crystal; space group; system; functional; remark; result; experimental value
CuMg26Se27; Fm-3m; -; B3LYP; -; E_form -1.39 eV/atom; -
L12 Cu3Au; -; (111) face, sites: 1; the study of adsorption in the RPA (on RPBE's orbitals and r2SCAN's structures); -; "ΔE_ads of H2O at the RPA level -0.25 eV; ΔE_ads of NH3 at the RPA level -0.49 eV; ΔΔE_ads(H2O − NH3) at the RPA level 0.24 eV"; -
bilayer Ruddlesden-Popper Sr3Mo2O7; -; -; r2SCAN meta-GGA; -; "largest local moment 0.82 μB; saturation magnetization 0.00 T; abs((N_↑ − N_↓)/(N_↑ + N_↓)) at EF 0.00 %; energy advantage of parallel spin alignment over the best alternative arrangement -135 meV per magnetic atom"; -
CuGaGeTe4; I-4; -; HSE06 hybrid DFT; -; calculated band-gap energy 0.87 eV; -
ScGe2 (scandium digermanide); Cmcm; (021) face; DFT (PBEsol); -; vacuum work function 4.62 eV; -
2H-YCuO2; P63/mmc; -; HSE06 hybrid DFT; -; calculated band-gap energy 3.96 eV; YCuO2 (phase not stated): optical gap 3.5 eV
Mn-Ir compound MnIr7; Fm-3m; (110) face; r2SCAN meta-GGA; -; vacuum work function 4.95 eV; -
Zn4TeS3; P-43m; -; HSE06 hybrid DFT; -; calculated direct band gap 2.31 eV; -
sodium copper fluoride (Na2CuF4); P21/c; (11-1) face; r2SCAN+U+rVV10; -; surface energy 0.51 J/m^2; -
Mn6GeSi; P4/mmm; -; r2SCAN meta-GGA; -; "elongation of the Wulff shape 1; flatness of the equilibrium crystal shape 1.04; average surface energy of the equilibrium crystal shape 1.678 J/m^2; 5 nm particle formation energy -0.050 eV/atom; sphericity of the Wulff shape 0.92"; -
strontium zinc phosphide (SrZn2P2); P-3m1; -; HSE06+D3; -; net magnetic moment μ 0.00 Bohr magnetons per atom; -
sulvanite-type copper niobium sulfide; -; -; HSE06 hybrid DFT; -; net magnetic moment μ 0.00 Bohr magnetons per atom; -
PbS (lead sulfide); Cmcm; S(i) center; r2SCAN+rVV10, against HSE06's band edges; -; "EC − ED 1.33 eV; depth of the deepest CTL from the closest band edge 0.29 eV"; -
Sc-In-Pb compound Sc5In2Pb2; Cmce; -; r2SCAN meta-GGA; -; "modulus of rigidity (G) 27 GPa; modulus of elasticity 71 GPa"; -
uranium cobalt silicide (UCo2Si2); I4/mmm; (001) face; RPBE; -; "RPBE ΔE_ads(*N) -1.53 eV; RPBE ΔE_ads(*O) -2.10 eV; RPBE adsorption energy difference E_ads(N) − E_ads(O) 0.57 eV"; -
perovskite lanthanum lutetium oxide; -; -; r2SCAN meta-GGA; -; E_form -3.78 eV/atom; -
B-type yttrium oxide; -; -; r2SCAN, with faces that a learned potential relaxed and DFT didn't; -; E_f (5 nm NP, from slabs relaxed by MLIP, not DFT) -3.694 eV/atom; -
potassium strontium bromide (K2Sr3Br8); C2; -; r2SCAN+U, at the excited state's structure; -; depth of the Ce³⁺ 5d level below the conduction band minimum 1.85 eV; -
Cu2CdSiSe3S; Cm; -; r2SCAN+rVV10; -; average volume per atom 21.2 Å^3/atom; -
Hg4TeS3; Pmn21; (100) surface; r2SCAN+rVV10; -; surface energy 0.25 J/m^2; -
CuAlTeS; I212121; -; r2SCAN+rVV10; -; "CB to CB+1 separation ΔE at the CBM k-point 1.52 eV; smallest separation ΔE_min to the next band for near-edge hole states 0.07 eV; hole effective mass in the lightest direction 0.58 m_0; largest principal effective mass of holes 1.71 m_0; splitting between the spin-up and spin-down valence band maxima 0.00 eV; vertical energy spacing from the valence band edge to the next band below 0.16 eV"; -
Cu2CdSnSeS3; Cm; (010) face; r2SCAN+rVV10; on (010), S next to Cd, H to S; "activation energy for H2S* dissociation (this run's DFT functional) 0.25 eV; energy of the H2S splitting transition state in the functional used for this attempt -0.69 eV"; -
Pd-Au-Sn compound PdAuSn2; P-3m1; (10-10) face; RPBE; -; surface energy 0.54 J/m^2; -
La-Ir-Zn compound La6Ir3Zn; P21/m; -; r2SCAN meta-GGA; -; "mass density 8.11 g cm⁻³; ΔE vs. competing phases 20 meV per atom; cohesion energy 5.27 eV/atom; Fermi-level density of states 0.72 per eV per atom"; -